compound, case, theory, remark, ¹⁷O QCC (C_Q) [MHz], electric field gradient asymmetry parameter
low-density amorphous InGaZnO₄ (5.24 g/cm³), "O atom (bonded to 2 Ga and 1 Zn; 3.67 Å from the defect) at interstitial H (charge +1; as a hydroxyl; nearest metals In at 2.6 Å, Zn at 2.6 Å, Ga at 2.7 Å, In at 2.8 Å and Zn at 2.8 Å)", r2SCAN, such values missed their lab check; a learned potential made the glass, -2.57, 0.81